When In6GaP3Sb4 (space group Cm, No. 8) is calculated with PET-MAD-S 1.6+D3(BJ) (machine-learned potential), the formation energy per atom is -0.22 eV/atom.

We ran MGGAC on a freestanding sheet of Mo2SSe2Te (space group C2/m, No. 12) (2L) and found that its ionization potential (IP) is 6.13 eV.